First-principles data

* amorphous InGaZnO4 of low density (4.75 g/cm³), H atom (of a hydroxyl; nearest O at 0.998 and 1.73 Å; its O has Zn at 2.00 Å (which has 4 O), Zn at 2.01 Å (4 O), Zn at 2.06 Å (4 O)) at interstitial H (charge -1; as a hydroxyl; nearest metals Zn at 2.4 Å, Zn at 2.4 Å, Zn at 2.5 Å, Zn at 2.5 Å and Ga at 2.6 Å): HSE06 on r2SCAN geometries (remark: such values missed their lab check, which had only other elements; a learned potential made the glass; it may ionize in a larger cell; metals trap two of the electrons, and in HSE06 such forms are almost never as stable as charge +1) ²H QCC (C_Q) 0.196 MHz, electric field gradient asymmetry parameter 0.04